{"formula": "amorphous multicomponent oxide with In, Ga and Zn cations in a mole ratio of 2:2:1", "case": "O atom (bonded to 1 In, 2 Ga and 1 Zn; 2.84 Å from the defect) at interstitial H (charge +1; as a hydroxyl; nearest metals Zn at 2.4 Å, In at 2.4 Å, Zn at 2.6 Å, Ga at 2.7 Å and Zn at 2.9 Å)", "xc": "HSE06 on r2SCAN geometries", "remark": "such values missed their lab check; a learned potential made the glass", "C_Q (e²qQ/h) of ¹⁷O [MHz]": 2.96}
{"formula": "amorphous Ga-Zn mixed oxide with a molar Ga-to-Zn ratio of 5:1", "case": "O atom (bonded to 2 Ga and 1 Zn; 3.86 Å from the defect) at an O vacancy (charge +2; the missing O was bonded to 2 Ga and 2 Zn; nearest metals Ga at 2.2 Å, Ga at 2.4 Å, Zn at 2.5 Å, Zn at 2.7 Å and Ga at 3.0 Å)", "xc": "HSE06 on r2SCAN geometries", "remark": "such values missed their lab check; a learned potential made the glass; includes a lasting rearrangement of the glass; the sign means little, as η is near 1", "C_Q (e²qQ/h) of ¹⁷O [MHz]": 5.08}
{"formula": "low-density amorphous structure of InGaZnO4 at 5.53 grams per cubic centimetre", "case": "O atom (bonded to 2 In and 2 Zn; 3.79 Å from the defect) at interstitial H (charge -1; as a hydroxyl; nearest metals Zn at 2.3 Å, In at 2.6 Å, Zn at 2.9 Å, In at 2.9 Å and Ga at 2.9 Å)", "xc": "DFT (r2SCAN)", "remark": "such values missed their lab check; a learned potential made the glass; metals trap two of the electrons, and in HSE06 such forms are almost never as stable as charge +1", "C_Q (e²qQ/h) of ¹⁷O [MHz]": 1.89, "η_Q": 0.25}
{"formula": "amorphous Ga-Zn mixed oxide with a molar Ga-to-Zn ratio of 1:5", "case": "O atom (bonded to 4 Zn at 1.95 to 2.03 Å), no defects, quench #2", "xc": "HSE06 on r2SCAN geometries", "remark": "such values missed their lab check; a learned potential made the glass; the sign means little, as η is near 1", "C_Q (e²qQ/h) of ¹⁷O [MHz]": -2.29}
{"formula": "amorphous In-Ga-Zn oxide (In:Ga:Zn = 3:1:2)", "case": "O atom (bonded to 2 In and 1 Zn; 3.22 Å from the defect) at an O vacancy (charge 0; the missing O was bonded to 3 In; nearest metals In at 1.8 Å, In at 1.8 Å, In at 2.1 Å, Ga at 3.6 Å and Zn at 3.7 Å)", "xc": "LAK on r2SCAN geometries", "remark": "such values missed their lab check; a learned potential made the glass", "C_Q (e²qQ/h) of ¹⁷O [MHz]": 3.02}
{"formula": "amorphous In-Ga mixed oxide with a molar In-to-Ga ratio of 1:1", "case": "O atom (bonded to 2 In and 1 Ga at 1.85 to 2.14 Å), no defects, quench #3", "xc": "HSE06 on r2SCAN geometries", "remark": "such values missed their lab check; a learned potential made the glass", "C_Q (e²qQ/h) of ¹⁷O [MHz]": 4.02}
{"formula": "amorphous In-Zn mixed oxide with a molar In-to-Zn ratio of 1:5", "case": "O atom (bonded to 1 In and 4 Zn; 3.81 Å from the defect) at an O vacancy holding two H (charge +2; as one H on metal and a hydroxyl; the missing O was bonded to 3 In; nearest metals In at 2.1 Å, In at 2.2 Å, In at 2.9 Å, Zn at 3.5 Å and In at 3.6 Å)", "xc": "HSE06 on r2SCAN geometries", "remark": "such values missed their lab check; a learned potential made the glass", "C_Q (e²qQ/h) of ¹⁷O [MHz]": -2.31}
{"formula": "amorphous multicomponent oxide with In, Ga and Zn cations in a mole ratio of 1:3:2", "case": "O atom (bonded to 1 In, 2 Ga and 1 Zn; to 1 In, 1 Ga and 2 Zn without the defect; 3.84 Å from the defect) at interstitial H (charge -1; as H on metal; nearest metals Ga at 1.6 Å, Ga at 2.4 Å, Zn at 2.4 Å, Ga at 2.8 Å and Zn at 2.9 Å)", "xc": "HSE06 on r2SCAN geometries", "remark": "such values missed their lab check; a learned potential made the glass; usually not the lowest form at this charge; includes a lasting rearrangement of the glass", "C_Q (e²qQ/h) of ¹⁷O [MHz]": -1.84}
{"formula": "amorphous In-Ga mixed oxide with a molar In-to-Ga ratio of 1:2", "case": "O atom (bonded to 1 In and 2 Ga; 3.10 Å from the defect) at interstitial H (charge +1; as a hydroxyl; nearest metals Ga at 2.4 Å, In at 2.5 Å, Ga at 2.6 Å, In at 2.7 Å and Ga at 2.8 Å)", "xc": "LAK on r2SCAN geometries", "remark": "such values missed their lab check; a learned potential made the glass", "C_Q (e²qQ/h) of ¹⁷O [MHz]": 4.86}
{"formula": "amorphous In-Ga-Zn oxide (In:Ga:Zn = 10:1:1)", "case": "O atom (bonded to 4 In; 3.26 Å from the defect) at an O vacancy (charge +2; the missing O was bonded to 2 In, 1 Ga and 1 Zn; nearest metals Zn at 1.9 Å, In at 2.3 Å, In at 2.5 Å, Ga at 2.5 Å and Ga at 3.6 Å)", "xc": "LAK on r2SCAN geometries", "remark": "such values missed their lab check; a learned potential made the glass", "C_Q (e²qQ/h) of ¹⁷O [MHz]": -3.05}
{"formula": "amorphous multicomponent oxide with In, Ga and Zn cations in a mole ratio of 1:3:6", "case": "O atom (bonded to 2 In, 1 Ga and 1 Zn; 2.85 Å from the defect) at interstitial H (charge +1; as a hydroxyl; nearest metals Ga at 2.3 Å, Zn at 2.5 Å, In at 2.6 Å, In at 2.9 Å and Ga at 2.9 Å)", "xc": "HSE06 on r2SCAN geometries", "remark": "such values missed their lab check; a learned potential made the glass", "C_Q (e²qQ/h) of ¹⁷O [MHz]": 3.52}
{"formula": "amorphous In2O3 (a-In2O3)", "case": "O atom (bonded to 3 In at 2.03 to 2.13 Å) (the 2nd highest in coupling of 3 such), no defects, quench #4", "xc": "LAK on r2SCAN geometries", "remark": "such values missed their lab check; a learned potential made the glass", "C_Q (e²qQ/h) of ¹⁷O [MHz]": 4.54}
{"formula": "amorphous In-Ga-Zn oxide (In:Ga:Zn = 5:1:6)", "case": "O atom (bonded to 2 In, 1 Ga and 1 Zn at 1.83 to 2.43 Å), defect-free, quenched sample 2", "xc": "LAK on r2SCAN geometries", "remark": "such values missed their lab check; a learned potential made the glass", "C_Q (e²qQ/h) of ¹⁷O [MHz]": 3.31}
{"formula": "amorphous multicomponent oxide with In, Ga and Zn cations in a mole ratio of 1:1:2", "case": "O atom (bonded to 1 Ga and 2 Zn at 1.82 to 1.93 Å), no defects, quench #2", "xc": "DFT (r2SCAN)", "remark": "such values missed their lab check; a learned potential made the glass", "C_Q (e²qQ/h) of ¹⁷O [MHz]": 3.61, "η_Q": 0.79}
{"formula": "amorphous In-Zn mixed oxide with a molar In-to-Zn ratio of 1:1", "case": "O atom (bonded to 2 In and 2 Zn; 2.68 Å from the defect) at an O vacancy (charge 0; the missing O was bonded to 2 In and 1 Zn; nearest metals In at 1.7 Å, Zn at 2.0 Å, In at 2.2 Å, In at 3.1 Å and Zn at 3.8 Å)", "xc": "HSE06 on r2SCAN geometries", "remark": "such values missed their lab check; a learned potential made the glass", "C_Q (e²qQ/h) of ¹⁷O [MHz]": 4.07}
{"formula": "amorphous multicomponent oxide with In, Ga and Zn cations in a mole ratio of 4:2:3", "case": "O atom (bonded to 2 In and 1 Ga; 3.89 Å from the defect) at an O vacancy (charge +2; the missing O was bonded to 1 In, 1 Ga and 2 Zn; nearest metals Zn at 2.1 Å, In at 2.5 Å, Ga at 2.6 Å, Zn at 2.7 Å and Zn at 3.5 Å)", "xc": "DFT (r2SCAN)", "remark": "such values missed their lab check; a learned potential made the glass; includes a lasting rearrangement of the glass", "C_Q (e²qQ/h) of ¹⁷O [MHz]": 4.03, "η_Q": 0.82}
{"formula": "amorphous In-Ga oxide (In:Ga = 1:5)", "case": "O atom (bonded to 4 Ga at 1.89 to 2.10 Å), defect-free, quenched sample 1", "xc": "HSE06 on r2SCAN geometries", "remark": "such values missed their lab check; a learned potential made the glass", "C_Q (e²qQ/h) of ¹⁷O [MHz]": -3.36}
{"formula": "amorphous multicomponent oxide with In, Ga and Zn cations in a mole ratio of 2:1:1", "case": "O atom (bonded to 3 In at 2.04 to 2.14 Å), no defects, quench #3", "xc": "LAK on r2SCAN geometries", "remark": "such values missed their lab check; a learned potential made the glass", "C_Q (e²qQ/h) of ¹⁷O [MHz]": 3.77}
{"formula": "amorphous multicomponent oxide with In, Ga and Zn cations in a mole ratio of 2:1:2", "case": "O atom (bonded to 2 Ga and 2 Zn; 3.65 Å from the defect) at interstitial H (charge +1; as a hydroxyl; nearest metals Ga at 2.3 Å, Zn at 2.5 Å, In at 2.5 Å, Ga at 2.6 Å and Zn at 2.9 Å)", "xc": "HSE06 on r2SCAN geometries", "remark": "such values missed their lab check; a learned potential made the glass", "C_Q (e²qQ/h) of ¹⁷O [MHz]": 3.97}
{"formula": "amorphous In-Zn mixed oxide with a molar In-to-Zn ratio of 2:1", "case": "O atom (bonded to 3 In and 1 Zn; 3.73 Å from the defect) at an O vacancy holding one H (charge +1; as H on metal; the missing O was bonded to 3 In and 1 Zn; nearest metals Zn at 2.2 Å, In at 2.2 Å, In at 2.3 Å, In at 2.3 Å and Zn at 3.4 Å)", "xc": "HSE06 on r2SCAN geometries", "remark": "such values missed their lab check; a learned potential made the glass; the sign means little, as η is near 1", "C_Q (e²qQ/h) of ¹⁷O [MHz]": 1.12}
{"formula": "amorphous multicomponent oxide with In, Ga and Zn cations in a mole ratio of 1:2:1", "case": "O atom (bonded to 4 In at 2.07 to 2.35 Å), no defects, quench #1", "xc": "DFT (r2SCAN)", "remark": "such values missed their lab check; a learned potential made the glass", "C_Q (e²qQ/h) of ¹⁷O [MHz]": 3.00, "η_Q": 0.51}
{"formula": "amorphous In-Ga-Zn oxide (In:Ga:Zn = 5:1:3)", "case": "O atom (bonded to 4 In; 2.92 Å from the defect) at an O vacancy holding one H (charge -1; as H on metal; the missing O was bonded to 2 In, 1 Ga and 1 Zn; nearest metals Ga at 2.0 Å, In at 2.2 Å, In at 2.2 Å, Zn at 2.3 Å and In at 3.4 Å)", "xc": "DFT (r2SCAN)", "remark": "such values missed their lab check; a learned potential made the glass; it may ionize in a larger cell; metals trap two of the electrons, and in HSE06 such forms are almost never as stable as charge +1", "C_Q (e²qQ/h) of ¹⁷O [MHz]": -2.36, "η_Q": 0.77}
{"formula": "amorphous multicomponent oxide with In, Ga and Zn cations in a mole ratio of 1:1:4", "case": "O atom (bonded to 1 Ga and 3 Zn; 3.02 Å from the defect) at an O vacancy (charge +2; the missing O was bonded to 1 In, 1 Ga and 1 Zn; nearest metals Ga at 1.9 Å, In at 2.1 Å, Zn at 2.3 Å, Zn at 3.2 Å and Zn at 3.3 Å)", "xc": "DFT (r2SCAN)", "remark": "such values missed their lab check; a learned potential made the glass; includes a lasting rearrangement of the glass", "C_Q (e²qQ/h) of ¹⁷O [MHz]": 2.09, "η_Q": 0.49}
{"formula": "amorphous multicomponent oxide with In, Ga and Zn cations in a mole ratio of 3:2:1", "case": "O atom (bonded to 3 In and 1 Ga; 2.46 Å from the defect) at interstitial H (charge -1; as a hydroxyl; nearest metals Zn at 2.3 Å, Ga at 2.5 Å, In at 2.7 Å, In at 2.7 Å and In at 2.7 Å)", "xc": "HSE06 on r2SCAN geometries", "remark": "such values missed their lab check; a learned potential made the glass; it may ionize in a larger cell; metals trap two of the electrons, and in HSE06 such forms are almost never as stable as charge +1; includes a lasting rearrangement of the glass", "C_Q (e²qQ/h) of ¹⁷O [MHz]": -3.12}
{"formula": "amorphous In-Zn mixed oxide with a molar In-to-Zn ratio of 5:1", "case": "O atom (bonded to 3 In; 3.35 Å from the defect) at an O vacancy (charge 0; the missing O was bonded to 4 In; nearest metals In at 2.1 Å, In at 2.2 Å, In at 2.6 Å, In at 2.7 Å and Zn at 3.3 Å)", "xc": "LAK on r2SCAN geometries", "remark": "such values missed their lab check; a learned potential made the glass; the structure isn't a minimum in HSE06", "C_Q (e²qQ/h) of ¹⁷O [MHz]": 3.70}
{"formula": "amorphous multicomponent oxide with In, Ga and Zn cations in a mole ratio of 4:1:1", "case": "O atom (bonded to 3 In; 3.93 Å from the defect) at interstitial H (charge +1; as a hydroxyl; nearest metals In at 2.3 Å, In at 2.6 Å, Zn at 2.6 Å, In at 2.6 Å and In at 2.8 Å)", "xc": "LAK on r2SCAN geometries", "remark": "such values missed their lab check; a learned potential made the glass", "C_Q (e²qQ/h) of ¹⁷O [MHz]": 5.26}